Crystal	Symmetry	Case	Method	Remark	E_f [eV]
Nb5Ge2Sb	I4/mcm	point defect H_i[0], pure-element reservoirs, 32-atom supercell	DFT-LDA	doubtful: it includes the strain energy of another functional's geometry	-1.01
NbRu3Si2	P4/mmm	point defect Ru_Si[0], pure-element reservoirs, 24-atom supercell	DFT (PBEsol)	-	2.79
BaYB12	Fm-3m	neutral Y vacancy, 56-atom cell, from the pure elements	r2SCAN+D3(BJ)	-	4.34
Sc8C3Se3O	R-3m	point defect O_i[0], pure-element reservoirs, 30-atom supercell	hybrid DFT (HSE06)	doubtful: it includes the strain energy of another functional's geometry	-5.42